Computed values

compound	space group	functional	N(E) within ~0.2 eV of E_F [states/eV per atom]
Re7V3	P3m1	PBEsol	1.276